r²SCAN predicts that Hf3IrSi3 (C2/m) has a mean energy of a set of vacancies of 1.61 eV.
r²SCAN+rVV10 gives a (100)-oriented surface of PaO4B (Pmma) a surface energy of 0.86 J/m2.
r²SCAN gives Ni2Te (P-3m1) a net magnetic moment of 0.00 μB/atom.
r²SCAN predicts that cubic perovskite strontium cobaltite has a formation energy of -1.94 eV/atom.
HSE gives PbGe6O14 (C2/m) a theoretical least direct gap of 2.72 eV and a theoretical band gap with spin-orbit coupling of 2.74 eV.
RPBE predicts that a (010)-oriented surface of Ru2Lu3Ge3 (Cmcm) (remark: on (010), nearest to Ge) has a barrier to splitting gaseous N2 in RPBE of 0.61 eV, a barrier to splitting adsorbed N2 in RPBE of 1.05 eV, a transition-state energy for splitting N2 in RPBE of 0.61 eV and an energy of N2's fragments side by side in RPBE of -1.46 eV.
r²SCAN gives AlBe4C2N (P3m1) a formation energy of -0.55 eV/atom.
HSE gives Al2TaSbO8 (Imm2) a theoretical least direct gap of 4.30 eV and a theoretical band gap with spin-orbit coupling of 4.30 eV.
r²SCAN predicts that pyrite-type platinum pernitride has a formation energy of 0.35 eV/atom.
r²SCAN gives BeSiAs2 (Pna21) a volume of 19.0 Å³/atom.
r²SCAN gives the (0001) surface of GeSi (P-3m1) a surface energy of 1.31 J/m2.
r²SCAN+rVV10 gives Al6KCsO4N4 (I-42d) a net magnetic moment of 0.00 μB/atom.
r²SCAN gives B3ON2F (Pnma) an electronic permittivity by r2SCAN of 2.93.
r²SCAN+rVV10 gives SiBAsO6 (C2) a density-of-states mass of the electrons of 0.71 mₑ, a density-of-states mass of the holes of 10.96 mₑ, an electrons' least distance to the next band, among the states near their edge of 1.22 eV, an electron mass in the lightest direction of 0.69 mₑ, an electron mass in the heaviest direction of 0.77 mₑ and a distance from the electrons' edge to the other spin's of 0.00 eV.
r²SCAN predicts that IrNi9Sc2 (P-6m2) has a largest atomic moment of 0.55 μB, a magnetisation of 0.32 T, a size of the spin polarisation at Fermi level of 49 % and a lead of parallel spins over the best other order of 15 meV per magnetic atom.
r²SCAN gives Zr2HfCN2 (Immm) a formation energy of -1.69 eV/atom.